## tetragonal diiron boride (Fe2B) (I4/mcm, no. 140), (100) surface, 5.0 Å film
GGA-PBEsol results
mean nearest-neighbour (NN) spacing: 2.064 angstrom
film thickness measured between the outermost atomic centers: 3.977 angstrom
shortest interatomic distance: 2.055 angstrom

## tetragonal ordered In0.5Al0.5S(100) slab (I4/mcm, no. 140), 3.9 Å film
r²SCAN results
mean nearest-neighbour (NN) spacing: 2.419 angstrom
film thickness measured between the outermost atomic centers: 2.282 angstrom
shortest interatomic distance: 2.261 angstrom

## tetragonal C2HfTa(110) slab (P4/nmm, no. 129), 6.8 Å film
r²SCAN results
mean nearest-neighbour (NN) spacing: 2.192 angstrom
film thickness measured between the outermost atomic centers: 4.692 angstrom
shortest interatomic distance: 2.077 angstrom

## GeHf6Sn2, slab cut parallel to the (10-10) plane, about 13 Å thick (on the ordered crystal's own axes), with In for the outermost Sn
GGA-PBEsol results
mean nearest-neighbour (NN) spacing: 2.795 angstrom
distance between the outermost atomic planes: 11.32 angstrom
distance from a substituted site to the nearest host atom in the film: 2.941 angstrom

## tetragonal AuCuGe2La(100) slab (I-4m2, no. 119), 8.5 Å film
r²SCAN results
mean nearest-neighbour (NN) spacing: 2.629 angstrom
film thickness measured between the outermost atomic centers: 7.159 angstrom
shortest interatomic distance: 2.473 angstrom

## Ca4Mg (P-421c), (001) surface, 11.5 Å film
r²SCAN results
mean nearest-neighbour (NN) spacing: 3.368 angstrom
film thickness measured between the outermost atomic centers: 9.878 angstrom
shortest interatomic distance: 3.355 angstrom

## monoclinic Br4CaTl2(100) slab (C2/m, no. 12), 18.3 Å film
HSE results
mean nearest-neighbour (NN) spacing: 2.992 angstrom
film thickness measured between the outermost atomic centers: 16.76 angstrom
shortest interatomic distance: 2.868 angstrom

## orthorhombic CaIn2Pd(001) slab (Cmcm, no. 63), 15.5 Å film
r²SCAN results
mean nearest-neighbour (NN) spacing: 2.808 angstrom
film thickness measured between the outermost atomic centers: 14.65 angstrom
shortest interatomic distance: 2.740 angstrom

## monoclinic ordered In0.5Ga0.5P(010) slab (Cm, no. 8), 4.0 Å film
HSE results
mean nearest-neighbour (NN) spacing: 2.347 angstrom
film thickness measured between the outermost atomic centers: 2.691 angstrom
shortest interatomic distance: 2.289 angstrom

## tetragonal AgIn4La5(110) slab (P4/mmm, no. 123), 7.8 Å film
r²SCAN results
mean nearest-neighbour (NN) spacing: 3.337 angstrom
film thickness measured between the outermost atomic centers: 5.475 angstrom
shortest interatomic distance: 3.136 angstrom

## hexagonal SnTe2Zn (P6_3mc, no. 186), ultrathin sheet, 1 layer
r2SCAN+D3(BJ) results
mean nearest-neighbour (NN) spacing: 2.707 angstrom
distance between the outermost atomic planes: 5.051 angstrom
lattice constant a: 4.274 angstrom

## Ca2Sc2Sb2P (I4/mmm), (100) surface, 12.1 Å film
r²SCAN results
mean nearest-neighbour (NN) spacing: 2.733 angstrom
film thickness measured between the outermost atomic centers: 10.37 angstrom
shortest interatomic distance: 2.421 angstrom